Simulation summary

r2SCAN on r2SCAN+rVV10 geometries gives HfS2 (P-3m1) with Br on 1.04% of the S sites (3.1×10²⁰ cm⁻³) (bulk layered crystal, periodic array of neutral dopants, at the undoped r2SCAN+rVV10 lattice, no spin-orbit coupling) (remark: the same calculation in HSE06 missed its lab check) a m*_opt (electrons) of 0.688 m0 and an unscreened plasma frequency of 0.789 eV. HSE06 on r2SCAN geometries predicts that Zn2SnO4 (P4122) with Ta on 25% of the Sn sites (3.1×10²¹ cm⁻³) (periodic array of neutral dopants, at the undoped r2SCAN lattice, no spin-orbit coupling) (remark: this method missed its lab check; the mass is rough, as the band is strongly mixed) has a m*_opt (electrons) of 0.668 m0 and an unscreened plasma frequency of 2.52 eV. r2SCAN meta-GGA predicts that cubic SrTiO3 (Pm-3m) doped with W on 12.5% of the Ti sites (2.1×10²¹ cm⁻³) (neutral dopants in a periodic supercell, undoped r2SCAN lattice parameters, without SOC) (remark: the same calculation in HSE06 missed its lab check) has a m*_opt (electrons) of 0.838 m0 and an unscreened plasma frequency of 2.63 eV. r2SCAN meta-GGA gives rhombohedral (R3m) InGaZnO4 in which 6.25% of the Zn is replaced by Sn ([Sn] = 7.7×10²⁰ cm⁻³) (layered Ga/Zn ordering, periodically repeated neutral impurities, r2SCAN lattice of the pure host crystal, spin-orbit coupling not included) (remark: the same calculation in HSE06 missed its lab check) a m*_opt (electrons) of 0.507 m0 and an unscreened plasma frequency of 2.04 eV. HSE06 on r2SCAN+rVV10 geometries gives HfS2:Cl (space group P-3m1) with Cl substituting 2.08% of S, [Cl_S] = 6.2×10²⁰ cm⁻³ (layered bulk, neutral dopants in a periodic supercell, undoped r2SCAN+rVV10 lattice parameters, without SOC) (remark: this method missed its lab check) a m*_opt (electrons) of 0.674 m0 and an unscreened plasma frequency of 1.13 eV.